{"formula": "a-InGaZnO4 (low density, 5.24 g/cc)", "case": "Ga atom (with a share of the trapped electrons; neighbours O at 1.91, 1.92 and 1.94 Å; nearest metal Zn at 2.51 Å; 1.72 Å from the defect) at an O vacancy holding one H (charge -1; as H on metal; the missing O was bonded to 1 Ga and 2 Zn; nearest metals Zn at 1.6 Å, Ga at 1.7 Å, Zn at 2.1 Å, Zn at 2.8 Å and Zn at 3.7 Å)", "xc": "HSE06 on r2SCAN geometries", "remark": "such values missed their lab check; a learned potential made the glass; it may ionize in a larger cell; metals trap two of the electrons, and in HSE06 such forms are almost never as stable as charge +1", "⁷¹Ga quadrupolar coupling constant C_Q [MHz]": -19.4, "EFG asymmetry parameter η": 0.63}